We ran r²SCAN+rVV10 on a nanosheet of Al1 Cl6 Rh1 and found that its ionization potential is 7.28 eV. When Co4Pt5Zn [P4/mmm] is calculated with hybrid DFT (HSE06) (remark: doubtful: the cells may be in different spin or electronic states, so their differences needn't come from the stated change), the density of electronic states g(E) within roughly 0.2 eV on either side of the Fermi level is 0.365 states/eV per atom, the DOS spin polarization near EF is -40.09 % and the largest on-site spin moment is 2.411 μB. When monoclinic Ag7 Au1 Ga2 Sb1 [Cm] is calculated with hybrid DFT (HSE06), the density of electronic states g(E) within roughly 0.4 eV on either side of the Fermi level is 0.262 states/eV per atom. When a nanosheet of As1 Mn1 Se4 is calculated with GAM, the density of electronic states g(E) within roughly 0.4 eV on either side of the Fermi level is 0.332 states/eV per atom, the DOS spin polarization near EF is 13.99 % and the largest on-site spin moment is 3.115 μB. We ran DFT-PBEsol on a (1 1 0) slab of cubic Ba2 In1 Zn1 [Fm-3m] (thickness t = 5.8 Å) and found that its density of electronic states g(E) within roughly 0.2 eV on either side of the Fermi level is 1.135 states/eV per atom. We ran PET-OMat-S (machine-learned potential) on a (1 1 0) slab of tetragonal Ca1 Rh5 Y4 [P4/mmm] (thickness t = 4.8 Å) and found that its surface energy σ is 1.06 J m-2. We ran hybrid DFT (HSE06) on Ag substituting for Cu (site 1 of 2) in Cu2InAlO4 [Pmma] (1 in 8) (remark: doubtful: it includes the strain energy of another functional's geometry) and found that its energy of substitution is 0.76 eV. We ran HLE16 on a (0 1 0) slab of monoclinic Ga1 In2 N4 Sc1 [C2/m] (thickness t = 8.0 Å) and found that its E_vac − EF is 5.02 eV. When the (010) surface of TiMn2Pt3 [Cmmm] (5.9 Å film) is calculated with DFT (r2SCAN) (remark: not the ground state; doubtful), the density of electronic states g(E) within roughly 0.2 eV on either side of the Fermi level is 0.693 states/eV per atom, the DOS spin polarization near EF is -41.30 % and the largest on-site spin moment is 4.462 μB. When a neutral Cl antisite on the As site in tetragonal As1 Br2 Ca3 Cl1 [P4/mmm] (supercell of 28 atoms) is calculated with DFT (r2SCAN), the mean radial shift ⟨Δr⟩ of the defect's first neighbours (negative if inward) is 0.133 angstrom and the max. displacement of host atoms is 0.162 angstrom. We ran HISS on the (101) surface of TiRu3Al2 [P4/mmm] (11.4 Å film) and found that its E_vac − EF is 4.13 eV. We ran DFT-PBEsol on a (11-20) slab of trigonal Cl2 H1 Rb3 [P-3m1] (thickness t = 9.0 Å) and found that its surface energy σ is 0.23 J m-2.